Calculated properties

r2SCAN run on MgHf (Pmmn) finished: reflection dip wavelength λ_dip = 440 nm, reflectance at the dip = 57 %
r2SCAN run on Ba2RhIn2 (C2/m) finished: reflection dip wavelength λ_dip = 390 nm, reflectance at the dip = 42 %
r2SCAN run on Mg3Ru2ZnSn3 (P-62m) finished: reflection dip wavelength λ_dip = 520 nm, reflectance at the dip = 47 %
r2SCAN run on MgGaAlGe (R3m) finished: reflection dip wavelength λ_dip = 540 nm, reflectance at the dip = 45 %
r2SCAN run on Ca2Pt6GaB (R-3m) finished: reflection dip wavelength λ_dip = 570 nm, reflectance at the dip = 52 %
r2SCAN run on HfIrAuZn (I-4m2) finished: reflection dip wavelength λ_dip = 400 nm, reflectance at the dip = 47 %
r2SCAN run on Y2PtGa3 (Fmmm) finished: reflection dip wavelength λ_dip = 400 nm, reflectance at the dip = 40 %
r2SCAN run on Ni2ZnGa (P4/mmm) finished: reflection dip wavelength λ_dip = 400 nm, reflectance at the dip = 28 %